DFT results

Calculations on trigonal Mg₂HgZnS₄(11-20) (space group P3m1) (film thickness 4.0 Å) with PBEsol+D3(BJ) yield an IP of 6.15 eV.

Calculations on rhombohedral CaZrO₃ (space group R3c) with WC yield a reciprocal of the direction-averaged inverse hole effective mass of 2.146 m0.

With r²SCAN, we obtain for MnPd4Pt (space group C2/m) (remark: not the ground state) a volume per atom of 15.0 Å³/atom.

With OFR2, we obtain for NiSn2 (space group Fm-3m) (remark: doubtful) a density of states within about 0.4 eV of the Fermi energy of 0.364 states/eV per atom.

With B3LYP, we obtain for H substituting for O in scheelite-type YVO4 (space group I41/a) (6.25% H) a theoretical largest Eg near the Fermi energy of 2.766 eV, a theoretical occupied-unoccupied gap of 2.766 eV, a total magnetic moment per cell of 1 μB and a largest local spin magnetic moment μ_spin of 0.680 μB. In the lab, undoped YVO4 (I41/amd) shows a band gap of 3.5 eV.

Calculations on the (110) surface of TiPd2Zn3 (space group P4mm) (6.7 Å film) with PBEsol yield a specific surface energy of 1.33 J m-2.

With r²SCAN, we obtain for tetragonal RhCo₂(100) (space group P4/nmm) (film thickness 5.2 Å) a density of states within about 0.2 eV of the Fermi energy of 1.062 states/eV per atom, an electron spin polarization in an energy window around EF of -47.23 % and a largest local spin magnetic moment μ_spin of 2.088 μB.

With LDA, we obtain for monoclinic Al₂NP(010) (space group Cm) (film thickness 6.9 Å) an EA of 3.89 eV.

With LDA, we obtain for monoclinic VTaO₄(010) (space group P2₁/c) (film thickness 7.0 Å) a specific surface energy of 1.63 J m-2.

With PBEsol, we obtain for monoclinic InGa₂AlSe₆(001) (space group C2/c) (film thickness 9.8 Å) a specific surface energy of 0.29 J m-2.

Calculations on a neutral Mo-on-Ti antisite (next to 3 Ge, 1 Mo and 2 Si) in Ti5Mo5Ge3Si3 (space group Cm) (32-atom cell) with PBEsol yield a density of states within about 0.4 eV of the Fermi energy of 0.624 states/eV per atom.

With r2SCAN+SOC, we obtain for substitutional Na on the Ca site in tetragonal Ca₂Pt₃CuGa₄ (space group P-4m2) (1/8 substitution) (remark: doubtful: it includes the strain energy of another functional's geometry) a substitution energy E_sub of 1.54 eV.